{"formula": "periodic (001) heterostructure of alternating CaTiO3 and CaHfO3 perovskite layers", "case": "alternating 1 and 1 cation planes, zero stress", "xc": "r²SCAN+rVV10", "remark": "not checked against measurements", "total energy minus the combined energy of 0.5 CaTiO3 and 0.5 CaHfO3, each in the perovskite structure [meV per formula unit]": 64.1}